Formula & Symmetry & Theory & Remark & Energy of mixing ΔE$_{mix}$ (reference states: PbSn$_5$Se$_6$ and PbSn$_5$S$_6$, both in space group C2/m) [meV/atom] \\
\hline
PbSn5Se2S4 & C2 & mBEEF & doubtful: the cell and its end members may not have kept one structure & -2.550 \\